First-principles data

MoSSe, 2D sheet, two monolayers in the same orientation, selenium above sulfur by r2SCAN (remark: doubtful) => ionization energy 6.21 eV
orthorhombic NbTaCS (space group Imm2, #44) by r2SCAN (remark: doubtful: the average over energy may be far from the value at the Fermi level itself, and can even change the other way) => density of states within about 0.4 eV of the Fermi level 0.150 states/eV per atom
tetragonal ordered CsSnI0.5Br2Cl0.5 (space group P4/mmm, #123), 1/1 superlattice by PET-OMat-S (machine-learned potential) => formation energy -1.36 eV/atom
orthorhombic NiCo3 (space group Imm2, #44) by EAM (force field) => elastic Debye temperature 418.4 K
ZnHgHf2O6 (space group R32), 1 + 1 superlattice by MACE-MPA-0 (machine-learned potential) => formation energy -2.56 eV/atom
InAuSe2, 2D sheet, 180°-twisted bilayer, Au-on-Se stacking by PBE+D3 => calculated band gap 0.00 eV
tetragonal ordered SnTe0.25S0.25Se0.5 (space group P4/mmm, #123), 3/3 superlattice by SevenNet-l3i5 (machine-learned potential) => volume 28.3 Å³/atom
wurtzite ZnSe (space group P63mc, #186) by BLYP+D3 => formation energy -0.73 eV/atom; vs measured: ZnSe (F-43m): formation enthalpy = -163 kJ/mol (298 K)
tetragonal Sr4As2O (space group I4/mmm, #139) by MACE-MPA-0+D3(BJ) (machine-learned potential) => formation energy -1.71 eV/atom
trigonal NiMnCd2S4 (space group P3m1, #156), 1/1 superlattice by AM05 => density of states within about 0.4 eV of the Fermi level 0.440 states/eV per atom, spin polarisation near the Fermi level -22.77 %, largest spin moment on one atom 4.241 μB
orthorhombic AlAgSeS (space group I212121, #24), 1/1 superlattice by r2SCAN (remark: doubtful: it includes the strain energy of another functional's geometry) => formation energy -0.82 eV/atom
Zr2CSe MAX phase (space group P63/mmc) by LDA => density of states within about 0.4 eV of the Fermi level 0.244 states/eV per atom
orthorhombic CoNi6Mn (space group Amm2, #38) by r2SCAN+rVV10 => density of states within about 0.4 eV of the Fermi level 0.933 states/eV per atom, spin polarisation near the Fermi level -66.11 %, largest spin moment on one atom 3.422 μB
C15 Ir2Y by PBEsol => density of states within about 0.4 eV of the Fermi level 0.710 states/eV per atom
ZrSSe, sheet, two layers, turned 180°, S over S by HSEsol => calculated band gap 1.18 eV
rhombohedral ordered NbSTe0.5Se0.5 (space group R3m, #160), 1/1 superlattice by PBE+D3(BJ) => calculated band gap 0.00 eV
ZnSnSe2, 2D sheet, untwisted bilayer, Se facing a hollow of the other layer by PBE+D3(BJ) => lattice constant a 3.997 Å, mean distance to the nearest neighbour 2.563 Å, height between the outermost atoms 12.76 Å, spacing of the two layers' centres 7.874 Å
orthorhombic AlGaInAs2Sb (space group Pmn21, #31), 2/2 superlattice by PBE => volume 27.7 Å³/atom
rhombohedral ordered ZnSn0.5Si0.5O3 (space group R3, #146) by PBEsol => lattice constant a 5.076 Å, lattice constant c 13.27 Å, density 6.284 g/cm³, mean distance to the nearest neighbour 1.867 Å, mean distance from Zn to its 3 nearest neighbours 1.973 Å
tetragonal ordered Hf0.5Ti0.5O2 (space group I-4m2, #119), 1/1 superlattice by PBEsol => volume 12.6 Å³/atom
orthorhombic PtPdTi2GeSi (space group Pmm2, #25), 1/1 superlattice by PET-MAD-S 1.6+D3(BJ) (machine-learned potential) => volume 16.8 Å³/atom
GeGaSbTe4, 2D sheet by rVV10 => density of states within about 0.2 eV of the Fermi level 0.669 states/eV per atom
PdCoSi2 (space group Pmmn) by PBEsol => net magnetic moment 0.09 μB/atom
SnTe2, 2D sheet, parallel-stacked bilayer, Te on top of Te by r2SCAN+D3(BJ) => work function 5.15 eV
tetragonal WFe (space group P4/nmm, #129), 2/2 superlattice by PBEsol (remark: not the ground state) => density 14.98 g/cm³, mean distance to the nearest neighbour 2.531 Å, lattice constant a 3.041 Å, lattice constant c 5.745 Å, mean distance from W to its 8 nearest neighbours 2.632 Å, mean distance from Fe to its 8 nearest neighbours 2.542 Å
tetragonal CdCuKS2 (space group I-4m2, #119) by PBEsol => density 4.323 g/cm³, mean distance to the nearest neighbour 2.684 Å, lattice constant a 3.998 Å, lattice constant c 13.42 Å, mean distance from Cd to its 4 nearest neighbours 2.513 Å
H2CaCdO2Cl2 (space group P3m1), 1 + 1 superlattice by SevenNet-0 (machine-learned potential) => volume 16.4 Å³/atom
monoclinic ordered FeTe0.5Se0.5S (space group Pm, #6), 1/1 superlattice by GW (G0W0 from PBEsol) => calculated band gap 0.54 eV
monoclinic ordered Ga0.75Al0.25P0.5Sb0.5 (space group Cm, #8) by rSCAN => hole mass (harmonic mean over directions) 0.180 m_e
PtSe2, 2D sheet by r2SCAN => calculated smallest direct gap 1.776 eV
VAsBr, 2D sheet, 180°-twisted bilayer, As-on-V stacking by LDA => density of states within about 0.2 eV of the Fermi level 0.967 states/eV per atom, spin polarisation near the Fermi level -13.83 %, largest spin moment on one atom 0.510 μB
tetragonal ordered In0.5Ga0.25Al0.25Sb0.5As0.5 (space group P-4m2, #115), 4/4 superlattice by PBE (remark: doubtful: it includes the strain energy of another functional's geometry) => formation energy -0.19 eV/atom